Task: estimate the DFT (r2SCAN) result for a Ga4Ag4Sr3(121) slab (Immm).
Answer: work function Φ 3.3 eV

Q: What does DFT (r2SCAN) give for a Pd8Te(301) slab (I4/mmm)?
A: The work function Φ is 5.0 eV.

Q: What does DFT (r2SCAN) give for a Sc5Se5S(101) slab (C2/m)?
A: The work function Φ is 3.4 eV.

Task: estimate the DFT (r2SCAN) result for a Pb2AlZr5(110) slab (I4/mcm).
Answer: work function Φ 4.2 eV

Q: What does r2SCAN+rVV10 give for a Ru2Ta(110) slab (Pnma)?
A: The work function Φ is 4.3 eV.

Task: estimate the DFT (r2SCAN) result for a Zr5ScN4(100) slab (C2/m).
Answer: work function Φ 3.3 eV

Task: estimate the DFT (r2SCAN) result for a Pt3TiSc2(112) slab (Immm).
Answer: work function Φ 4.0 eV

Q: What does DFT (r2SCAN) give for the (310) surface of Ti5Te4 (I4/m)?
A: The work function Φ is 4.0 eV.

Q: What does DFT (r2SCAN) give for a Ti3FeS6(2-1-14) slab (P-31c)?
A: The work function Φ is 5.0 eV.

Task: estimate the DFT (r2SCAN) result for the (11-20) surface of MoCo3 (P-6m2).
Answer: work function Φ 4.2 eV

Task: estimate the DFT (r2SCAN) result for the (101) surface of TiTa6W5 (Immm).
Answer: work function Φ 4.0 eV

Q: What does DFT (r2SCAN) give for the (10-1) surface of Sc6S5 (C2/m)?
A: The work function Φ is 2.8 eV.

Q: What does DFT (r2SCAN) give for a Tc2MoTi(210) slab (Fm-3m)?
A: The work function Φ is 4.1 eV.

Task: estimate the r2SCAN+rVV10 result for a PtSr4(010) slab (Cmce).
Answer: work function Φ 2.6 eV

Task: estimate the DFT (r2SCAN) result for a Zn5Rh8B4(100) slab (Cmmm).
Answer: work function Φ 4.5 eV

Q: What does DFT (r2SCAN) give for a manganese distannide(211) slab (I4/mcm)?
A: The work function Φ is 4.2 eV.